{"compound": "ordered KCl₀.₈I₀.₂", "space_group": "R3̄m", "method": "PET-OMat-S (machine-learned potential)", "remark": "without LO-TO splitting", "maximum zone-center phonon frequency (no LO-TO splitting) [cm-1]": 178}